First-principles data

4H-carborundum, silicon-site palladium, 4H polytype, +2 charge state at the silicon h site by HSE06 (remark: from a small supercell, whose images affect the defect strongly) → smallest eigenvalue of the on-site force-constant matrix of Pd 16.2 eV/Å², intermediate principal value of the onsite force-constant tensor Φii of the palladium atom 16.6 eV/Å², Pd self-force constant along the stiffest principal axis 16.6 eV/Å²